Crystal  System  Method  Remark  Result
clean NiSi(010) (Pnma setting, b the shortest axis)  C atom (bonded to 3 H and Zn, and to Ni of the surface) of intact adsorbed ZnMe2, adsorbed at a surface density of 0.89 × 10¹⁴ per cm²  r2SCAN ΔSCF on r2SCAN+rVV10 geometries  not checked against measurements; the thin slab distorts; the surface is metastable, as it has a lower form; at best metastable, as a reacted form is lower  core-level C 1s binding-energy shift (relative to C bonded to 3 H and Zn in gaseous ZnMe2, after adding the adsorbate-free surface's work function) -1.69 eV; initial-state part of the C 1s shift (relative to C bonded to 3 H and Zn in gaseous ZnMe2, after adding the adsorbate-free surface's work function) 1.06 eV; final-state (screening) part of the C 1s shift (relative to C bonded to 3 H and Zn in gaseous ZnMe2, after adding the adsorbate-free surface's work function) -2.75 eV
polar orthorhombic (Pca21) ZrO2 with Sc on 6.25% of the cation sites and compensating vacancies on 1.56% of the O sites  (001)-oriented film at -1% biaxial strain, single Zr30Sc2O63 special quasirandom structure  r2SCAN+rVV10  not checked against measurements  εr^S (static, mean) 24.0; out-of-plane static relative permittivity of the film, strain-clamped 27.0; ⟨ε∞⟩ 5.01; static dielectric constant along the long a axis at fixed strain 20.4; ε22(0), electronic plus ionic, at fixed strain 24.7; clamped static relative permittivity along the polar axis c 27.0
gas-phase ion-pair formation e⁻ + SiMe3Et → SiMe2Et⁺ + CH3⁻ + e⁻  -  B2GP-PLYP-D3(BJ)//ωB97X-D3(BJ)  not checked against measurements  thermochemical threshold at 0 K 9.98 eV
m-ZrO2  Cl_O-Ge_Zr pair, charge +1, on the O site with 3 Zr at 2.05 to 2.16 Å, atom: Ge with 5 O at 1.83 to 1.96 Å and 1 Cl at 2.32 Å, part of the defect  HSE06 ΔSCF on r2SCAN geometries  such values missed their lab check  Ge 2p core-level binding energy shift relative to substitutional Ge on the Zr site in charge state 0 0.29 eV